Computed values

At the r2SCAN+rVV10 shifted to the HSE06 gap level, CsKAgBr3 in P21/m shows a n(589 nm) at 42° from c of 1.74, a refractive index n at 27° from [100] (λ = 589 nm) of 1.75 and a refractive index at 589 nm for light polarized along b of 1.76.
According to r2SCAN+U shifted to the HSE06 gap, double perovskite FeSr2SbO6 in #14 has a n(589 nm) at 29° from c of 2.07, a RI at 589 nm (vibration direction 33° from b) of 2.08 and a refractive index n at 29° from [100] (λ = 589 nm) of 2.09.
According to r2SCAN+rVV10 shifted to the HSE06 gap, FrCmSe2 in #166 has a n_o(589 nm) of 2.59 and a refractive index at 589 nm for light polarized along c of 2.45.
At the r2SCAN+rVV10 shifted to the HSE06 gap level, Lu2GeBr2 in #166 shows a n_o(589 nm) of 2.50 and a refractive index at 589 nm for light polarized along c of 3.09.
At the r2SCAN shifted to the HSE06 gap level, AuCu2F6 in #15 shows a n(589 nm) at 4° from c of 1.61, a refractive index at 589 nm nearly normal to the bc plane of 2.04 and a refractive index at 589 nm for light polarized along b of 2.04.
At the r2SCAN+U shifted to the HSE06 gap level, FeLiGe2O6 in #15 shows an index of refraction at 589 nm for light polarized perpendicular to the ab-plane of 1.85, a refractive index at 589 nm for light polarized along b of 1.88 and a refractive index along the a axis at 589 nm of 1.93.
According to r2SCAN shifted to the HSE06 gap, BiInGeO5 in C2/c has a refractive index along the a axis at 589 nm of 2.13, an index of refraction at 589 nm for light polarized perpendicular to the ab-plane of 2.16 and a refractive index at 589 nm for light polarized along b of 2.17.
According to r2SCAN+rVV10 shifted to the HSE06 gap, InBa2O3I in #129 has a n_o(589 nm) of 2.09 and a refractive index at 589 nm for light polarized along c of 2.14.
According to r2SCAN+rVV10 shifted to the HSE06 gap, SnCaSr2Te4 in #10 has a refractive index n at 5° from [100] (λ = 589 nm) of 3.11, a refractive index at 589 nm nearly normal to the ab plane of 3.19 and a refractive index at 589 nm for light polarized along b of 3.26.
At the r2SCAN shifted to the HSE06 gap level, CaSiAs2 in #122 shows a n_o(589 nm) of 3.57 and a refractive index at 589 nm for light polarized along c of 3.41.
At the r2SCAN+U shifted to the HSE06 gap level, UCd2F8 in #121 shows a n_o(589 nm) of 1.58 and a refractive index at 589 nm for light polarized along c of 1.59.
At the r2SCAN+rVV10 shifted to the HSE06 gap level, BaHfSe3 in C2/c shows a refractive index at 589 nm for light polarized along c of 1.73, a refractive index at 589 nm for light polarized along b of 2.83 and a n(589 nm) for E ⊥ bc of 2.85.